Calculated properties

compound & space group & system & functional & result \\
\hline
ordered InP0.8As0.2 & No. 160 & - & PET-OMat-S (machine-learned potential) & elastic stiffness constant C44 26.47 GPa; Poisson's ratio (Hill) 0.273; empirically estimated Vickers hardness 4.501 GPa; aggregate compressional wave velocity V_P 4.489 km s⁻¹; transverse elastic wave velocity in the polycrystal 2.507 km s⁻¹; Debye temperature from elastic constants 276.8 K \\
MgSiO3 & No. 12 & (001) in-plane biaxial strain of +2.4%, no out-of-plane cell relaxation & DFT (r2SCAN) & energy relative to the unstrained structure 11.40 meV atom⁻¹; mean biaxial stress (tension positive) 7.592 GPa \\
CoPbF6 & No. 148 & - & DFT (PBEsol) & transverse elastic wave velocity in the polycrystal 1.792 km s⁻¹; Debye temperature from elastic constants 232.2 K \\
MgScInZn & Pmmm & - & DFT (r2SCAN) & volumetric mass density 5.187 g/cm³; mean distance to the closest neighbouring atom 2.993 Å; length of lattice vector a 4.003 Å; length of lattice vector b 4.451 Å; c-axis length 4.482 Å; average distance from the Zn site to its 12 nearest neighbors 3.052 Å \\
Li2Ba2BiAs & No. 187 & - & DFT (r2SCAN) & volumetric mass density 5.218 g/cm³; mean distance to the closest neighbouring atom 3.026 Å; length of lattice vector a 4.814 Å; c-axis length 9.077 Å; average distance from the Bi site to its 3 nearest neighbors 2.779 Å \\
Ni4SnSiO8 & No. 216 & P = 8 GPa & SevenNet-l3i5 (machine-learned potential) & lowest zone-centre optic mode frequency (negative when imaginary) 126.8 cm⁻¹ \\
TiAgB & No. 63 & - & DFT (r2SCAN) & volumetric mass density 7.317 g/cm³; mean distance to the closest neighbouring atom 2.183 Å; length of lattice vector a 3.327 Å; length of lattice vector b 14.84 Å; c-axis length 3.061 Å; average distance from the Ag site to its 10 nearest neighbors 2.800 Å \\
In2S & Cmcm & - & r²SCAN+SOC & cell volume per atom 25 Å3/atom \\
Ba3Y2S6 & I4/mmm & - & PET-OMat-S (machine-learned potential) & formation energy from the elements -2.0 eV atom⁻¹ \\
Ba2GeI6 & R-3m & - & PET-OMAD-S+D3(BJ) (machine-learned potential) & cell volume per atom 41 Å3/atom \\
Ba8NiPt3 & R-3m & - & r²SCAN+rVV10 & DOS within ~0.4 eV of E_F 0.621 states/eV per atom; ΔE_mix vs. R-3m Ba2Pt and R-3m Ba2Ni 2.616 meV atom⁻¹ \\
V4C2As3P & No. 6 & - & PBEsol+DMFT & maximum long-time d-shell magnetic moment in the paramagnetic phase 0.157 Bohr magnetons; largest instantaneous d-shell magnetic moment 1.790 Bohr magnetons; effective mass enhancement 1.159 \\